DFT results

Formula  Case  Theory  Remark  Mean Born effective charge of Sr along a [e]  Mean Born effective charge of Sr along b [e]  Mean Born effective charge of Sr along c [e]  Mean Born effective charge of Pb along a [e]  Mean Born effective charge of Pb along b [e]  Mean Born effective charge of Pb along c [e]
Pb-alloyed RP Sr4Ti3O10 (1 Sr → Pb per 2 f.u.)  stress-free, space group P1, the ideal Ruddlesden-Popper cell's axes a ≤ b  PBEsol on r2SCAN+rVV10 geometries  not checked against measurements  2.50  2.51  2.62  3.33  3.27  4.08